According to LAK on r2SCAN geometries, an In atom (neighbours O at 2.02, 2.07, 2.10, 2.29 and 2.37 Å; nearest metal Zn at 2.78 Å; 2.72 Å from the defect) at an O vacancy holding one H (charge 0; as H on metal; the missing O was bonded to 3 In; nearest metals In at 2.0 Å, In at 2.0 Å, In at 2.7 Å, In at 3.4 Å and In at 3.5 Å) in amorphous oxide of In and Zn in the atomic ratio 2:1 (remark: not checked against measurements; a learned potential made the glass; it may ionize in a larger cell; the isotropic part lacks core polarization; this form is never the stable one in HSE06) has an isotropic hyperfine constant A_iso of ¹¹⁵In of -75.4 MHz, a principal ¹¹⁵In hyperfine coupling constant of least magnitude of -62.0 MHz, a second-strongest principal hyperfine coupling to the indium-115 nucleus of -81.9 MHz and a principal hyperfine parameter A_ii of ¹¹⁵In (largest in magnitude) of -82.3 MHz.

At the scalar-relativistic MP2 level, the isolated neutral Sb–Hf diatomic system (lowest-energy state found, classical scattering from the repulsive branch, as a function of c.m. collision energy) (remark: not checked against measurements) shows a σ_MT(E = 100 eV) of 5.60 Å².